Computed values

CdO₃Zn₂ in Cc, neutral cadmium vacancy (VCd), 36-atom cell, from the pure elements by HSE (remark: doubtful: it includes the strain energy of another functional's geometry) → formation energy 5.91 eV
MgPb₂S₃ in Immm, neutral lead vacancy (VPb), 30-atom cell, from the pure elements by HSE (remark: doubtful: it includes the strain energy of another functional's geometry) → formation energy 2.41 eV
Ag₂CuMg in I4̄m2, neutral magnesium vacancy (VMg), 36-atom cell, from the pure elements by r²SCAN+SOC (remark: doubtful: it includes the strain energy of another functional's geometry) → formation energy 1.55 eV
Ca2Mg3Ga in R-3m, neutral Ga-on-Mg antisite, 24-atom cell, from the pure elements by MACE-MPA-0 (machine-learned potential) → formation energy -0.60 eV
GaN₈Sc₇ in C2/m, neutral hydrogen interstitial (Hᵢ), 32-atom cell, from the pure elements by LDA (remark: doubtful: it includes the strain energy of another functional's geometry) → formation energy 0.14 eV
Hf₂MoN₃ in P6̄m2, neutral hafnium-on-molybdenum antisite (HfMo), 48-atom cell, from the pure elements by SG4 (remark: doubtful: it includes the strain energy of another functional's geometry) → formation energy -4.47 eV
CHf₂N in R3m, neutral nitrogen vacancy (VN), 28-atom cell, from the pure elements by r²SCAN (remark: doubtful) → formation energy 4.59 eV
Ti8CN4 in R-3m, neutral Ar interstitial, 26-atom cell, from the pure elements by MACE-MPA-0 (machine-learned potential) → formation energy -0.31 eV
SrCaBi6 in P4/mmm, neutral Bi-on-Ca antisite, 32-atom cell, from the pure elements by GGA-PBEsol → formation energy 2.77 eV
Al₃CoRh₂ in P4/mmm, neutral rhodium-on-cobalt antisite (RhCo), 24-atom cell, from the pure elements by r²SCAN → formation energy -1.16 eV
Cu2In3 in P-3m1, neutral In vacancy (6-fold site), 30-atom cell, In-rich by r²SCAN+SOC (remark: doubtful: it includes the strain energy of another functional's geometry) → formation energy 0.48 eV
Ba2LuBiO6 in C2/m, neutral O vacancy (5-fold site), 30-atom cell, from the pure elements by SevenNet-0 (machine-learned potential) → formation energy 2.48 eV
Mg₂Se₃TeZn₂ in Cm, neutral magnesium vacancy (VMg) (site 1 of 2), 32-atom cell, from the pure elements by AM05 (remark: doubtful: it includes the strain energy of another functional's geometry) → formation energy 4.27 eV
Mn₃Rb₂Se₄ in Ibam, neutral manganese vacancy (VMn) (site 1 of 2), 36-atom cell, from the pure elements by MACE-MPA-0 (machine-learned potential) (remark: not the ground state) → formation energy 0.81 eV
PbSiO3 in P2/c, neutral O interstitial, 60-atom cell, from the pure elements by HSE (remark: doubtful: it includes the strain energy of another functional's geometry) → formation energy 1.76 eV
Al₆NbV in P4/mmm, neutral aluminum vacancy (Vac_Al) (next to 8 Al and 4 V), 32-atom cell, from the pure elements by PET-OMAD-S (machine-learned potential) → formation energy 2.00 eV
FeRuTe₄ in P2/m, neutral ruthenium vacancy (VRu), 24-atom cell, from the pure elements by GGA-PBEsol (remark: doubtful) → formation energy 1.65 eV
Sc2Ga5Al in Pbam, neutral Al interstitial, 32-atom cell, from the pure elements by GGA-PBEsol → formation energy 2.36 eV
C₄MoTi₃ in R3̄m, neutral titanium-on-molybdenum antisite (TiMo), 32-atom cell, from the pure elements by GGA-PBEsol → formation energy -1.91 eV
RbVP2S7 in C2, neutral P interstitial, 33-atom cell, from the pure elements by HSE → formation energy 1.39 eV
skutterudite Ge₁₂LaPt₄, neutral interstitial germanium (Geᵢ), 34-atom cell, from the pure elements by MACE-MPA-0 (machine-learned potential) → formation energy 1.74 eV
Pd₂Sr₂Zn₃ in C2/m, neutral boron interstitial (Bᵢ), 28-atom cell, from the pure elements by r²SCAN → formation energy 1.69 eV
AgCo₇Ta₄ in R3̄m, neutral tantalum vacancy (VTa) (next to 3 Ag, 9 Co and 4 Ta), 36-atom cell, from the pure elements by BEEF-vdW (remark: doubtful: it includes the strain energy of another functional's geometry) → formation energy 1.97 eV
Cd₂O₈Si₂Sn in C2/m, neutral interstitial oxygen (Oᵢ), 26-atom cell, from the pure elements by SevenNet-l3i5 (machine-learned potential) → formation energy 1.30 eV